{"formula": "Si3GeC2", "sg": "Cc", "case": "(010) surface, 5.1 Å film", "xc": "HSE06 hybrid DFT", "calculated band gap [eV]": 0.00}
{"formula": "ZnTe (zinc telluride)", "case": "(110) slab, film thickness 19.7 Å", "experiment": "surface energy 0.56 J/m² ((110) face, fracture energy, fracture experiments)", "xc": "DFT (PBE)", "surface energy [J/m²]": 0.25}